Compound & Case & Theory & Remark & Transition-state energy relative to the initial state, excluding zero-point energy [eV] \\
\hline
out-diffusion of oxygen at the stepped (211) surface of rhodium & O areal density 1.4 nm⁻², from the energetically preferred site 2.15–4.3 Å below the surface to that in the top 2.15 Å & BEEF-vdW on rescaled rev-vdW-DF2 geometries & not checked against measurements; not the effective barrier, as the route passes a lower minimum that would trap the atom & 1.12 \\